Simulation summary

Task: estimate the RPBE//rev-vdW-DF2 result for the reaction MoF5* + BH2* → MoF4* + BH2F* on Mo(110) precovered with 23.2 B per nm² (1.12 nm² cell) (remark: a ligand has nearly left the adsorbed molecule; an adsorbed state may be short-lived; the barrier may be too low, as DFT didn't follow the whole path; only an estimate, as no saddle converged; further bonds break past the saddle).
Answer: E_a relative to separately adsorbed reactants 0.92 eV

Task: estimate the RPBE//rev-vdW-DF2 result for the reaction Cu(P(CH3)3)(Cp)* + O* → Cu(cyclo[CCHCHCHCH])(P(CH3)3)* + OH* on Cu(111) (remark: a lower minimum lies just before the saddle).
Answer: E_a relative to separately adsorbed reactants 0.59 eV

Task: estimate the rev-vdW-DF2 result for the elementary step CH3C(O)CHCCHC* + O* → CH2C(O)CHCCHC* + OH* on Ru(0001) (remark: this method missed its lab check; the barrier may be too low, as DFT didn't follow the whole path).
Answer: E_a relative to separately adsorbed reactants 1.53 eV

Q: What does r2SCAN+rVV10//rev-vdW-DF2 give for the reaction CH2CH(CH2)O* + O* → CH2CH(CH)O* + OH* on Ir(111) (remark: the same calculation in rev-vdW-DF2 missed its lab check)?
A: The E_a relative to separately adsorbed reactants is 1.41 eV.

Task: estimate the optB88-vdW//rev-vdW-DF2 result for the reaction CHCHCH* + O* → CHCHC* + OH* on Rh(211) (remark: the same calculation in rev-vdW-DF2 missed its lab check).
Answer: E_a relative to separately adsorbed reactants 1.13 eV

Q: What does optB88-vdW//rev-vdW-DF2 give for the reaction MoO2Cl2* + SiH3* → MoO2Cl* + SiH3Cl* on Mo/Si-terminated tetragonal MoSi2(110) (remark: the same calculation in rev-vdW-DF2 missed its lab check)?
A: The E_a relative to separately adsorbed reactants is 0.74 eV.

Task: estimate the optB88-vdW//rev-vdW-DF2 result for the formation of MoBr* and HBr* from MoBr2* and H* on the (001) facet of β-Mo2N terminated by both molybdenum and nitrogen (remark: the same calculation in rev-vdW-DF2 missed its lab check; the program warned about an electronic state; only an estimate, as no saddle converged).
Answer: E_a relative to separately adsorbed reactants 2.51 eV

Task: estimate the RPBE//rev-vdW-DF2 result for the reaction Co(iPr-amd)* + H* → Co* + HiPr-amd* on Al/Co-terminated CoAl(110) (HiPr-amd: N,N'-diisopropylacetamidine, iPr-amd: N,N'-diisopropylacetamidinate) (remark: the program warned about an electronic state; may include the slab's own magnetism; the saddle is only one stage's, and another may be higher; DFT didn't follow the whole path).
Answer: E_a relative to separately adsorbed reactants 1.22 eV